Simulation summary

| Compound | Symmetry | Case | Theory | Remark | Result |
|---|---|---|---|---|---|
| CdHg3S3Te | R3m | - | Stillinger-Weber (force field) | - | elastic stiffness coefficient c44 21.34 GPa; polycrystalline Poisson's ratio ν (Hill average) 0.324; longitudinal wave speed c_L in a polycrystal 3.551 km/s; transverse acoustic velocity v_T in polycrystalline form 1.814 km/s; Θ_D (elastic) 201.6 K |
| Pb5Mg2Se2Te5 | R3m | - | r2SCAN | - | density ρ 7.246 g/cm³; mean nearest-neighbour distance 3.081 Å; lattice parameter a 4.416 Å; unit-cell edge length c 76.56 Å; ⟨d_NN⟩ (Mg site, 6-fold coordination) 2.988 Å |
| RbBe4As3 | P4/mmm | - | r2SCAN | - | E_f -0.36 eV per atom |
| TiV5W2 | I4/mmm | - | HSE06 | - | calculated band-gap energy 0.00 eV |
| SnCu3O4 | Pc | - | PBEsol | - | atomic volume 12.1 Å3/atom |
| Np | P4/nmm | - | CHGNet 0.3.0 (machine-learned potential) | doubtful: it relaxed to a cell whose proportions differ from the given one's by over 8% | lowest zone-center optical phonon frequency (negative if imaginary) 24.77 1/cm |
| C7H3ClN2O2 | P-1 | external pressure of 4.5 GPa | HSE06+D3(BJ) | - | calculated smallest valence-to-conduction band gap at the same k-point 3.429 eV |
| ScAl2GaN4 | Cmmm | - | B1WC | - | calculated band-gap energy 3.38 eV |
| CsLaGe2O6 | P4/mmm | - | LDA | - | density of states within about 0.2 eV of the Fermi energy 0.137 states/eV per atom |
| Co2Al3 | P-3m1 | - | MACE-MPA-0 (machine-learned potential) | - | atomic volume 13.7 Å3/atom |
| Zr2SOH2Br2 | Pm | - | MACE-MPA-0+D3(BJ) (machine-learned potential) | - | Voigt–Reuss–Hill shear modulus 31.54 GPa; modulus of elasticity (Hill average) 80.21 GPa; polycrystalline Poisson's ratio ν (Hill average) 0.272 |
| HgZnS2 | P63mc | - | r2SCAN | - | Voigt–Reuss–Hill shear modulus 22.65 GPa; modulus of elasticity (Hill average) 60.95 GPa; elastic stiffness coefficient c11 90.56 GPa; elastic stiffness coefficient c12 49.24 GPa; elastic stiffness coefficient c13 47.75 GPa |
| ScAlO3 | P63/mmc | - | WC | - | hole effective mass (harmonic mean over directions) 0.842 m_0 |
| Ca3Au2Cd2Sb4 | P-3m1 | - | MACE-MPA-0 (machine-learned potential) | without LO-TO splitting | highest-frequency Γ mode without LO–TO splitting 164 1/cm |
| In4B3N2As5 | R3m | - | PET-OMat-S (machine-learned potential) | without LO-TO splitting | highest-frequency Γ mode without LO–TO splitting 1043 1/cm |
| As2InSe4Cl | C2/m | - | PET-OMat-S (machine-learned potential) | - | E_f -0.31 eV per atom |